Simulation summary

r²SCAN run on Ce2Mn2Zn15 (R-3m) finished: magnetic moment per atom = 0.00 Bohr magnetons per atom
r²SCAN run on tetragonal ZrTa2ReOs2 intermetallic (P4/mmm) finished: magnetic moment per atom = 0.00 Bohr magnetons per atom